According to DFT-r2SCAN, rhombohedral Ga7N4P3 in R3m has a theoretical E_LUMO − E_HOMO of 0.000 eV.
According to HSE12, Rh substituting for Mg (site 1 of 2) in Mg2SiO4 in P-3m1 (1 in 12) (remark: doubtful) has a theoretical max. energy gap near E_F of 3.102 eV. In experiments on undoped Mg2SiO4 (forsterite, Pnma), the band gap is 8.8 eV.
At the DFT-r2SCAN level, the tetragonal Ge2MnSc2(100) surface in P4/mbm (film thickness 6.5 Å) (remark: not the ground state) shows an E_surf of 1.64 J/m^2.
According to optB88-vdW, the trigonal Al3NbTi2(11-20) surface in P-3m1 (film thickness 9.0 Å) has a WF of 4.20 eV.